Simulation summary

amorphous S₄₉Sb₃₇Ge₁₄
functional: r2SCAN+rVV10
remark: a learned potential made the glass; this method failed its lab check; its conductivities tend to be low
AF thermal conductivity at 100 K: 0.147 W m⁻¹ K⁻¹
AF thermal conductivity at 150 K: 0.160 W m⁻¹ K⁻¹
AF thermal conductivity at 200 K: 0.167 W m⁻¹ K⁻¹
AF thermal conductivity at 250 K: 0.170 W m⁻¹ K⁻¹
AF thermal conductivity at 400 K: 0.175 W m⁻¹ K⁻¹
AF thermal conductivity at 500 K: 0.176 W m⁻¹ K⁻¹

amorphous Co₈₃B₁₇
functional: r2SCAN
remark: a learned potential made the glass; some cells are partly ordered
harmonic lattice specific heat CV at 500 K: 0.466 J g⁻¹ K⁻¹
harmonic lattice specific heat CV at 600 K: 0.473 J g⁻¹ K⁻¹

a-SiZrON (39.6 at.% Si, 2.5 at.% Zr, 5.2 at.% O and 52.7 at.% N)
functional: r2SCAN+rVV10
remark: a learned potential made the glass
mass density (ρ): 3.265 g cm⁻³
Young's modulus of elasticity: 242.807 GPa
average cation CN: 4.129
average bond distance: 1.777 Å
energy of formation: -1.263 eV atom⁻¹

amorphous Al66Ta20Hf14 oxide
functional: r2SCAN
remark: a learned potential made the glass
DC dielectric constant: 12.905